DFT results

At the PBEsol level, La2InGaO6 (space group R3) shows a ΔE_f of -2.51 eV per atom. At the WC level, ZrTiN2 (space group Pmmn) (remark: doubtful: it includes the strain energy of another functional's geometry) shows a ΔE_f of -1.83 eV per atom.